Simulation summary

1. tetragonal TiGa3(001)/hexagonal BeO(10-10) stack: r2SCAN+rVV10 (remark: this method failed a lab check: work of separation) ideal work of separation 0.80 J/m2
2. monolayer arsenene on CuZn(110): r2SCAN+rVV10 work of separation without relaxation 0.866 J/m2, out-of-plane spacing between the 2D layer and the electrode 2.415 Å, WF of the contact 4.896 eV, E_vac(with sheet) − E_vac(without sheet) -0.698 eV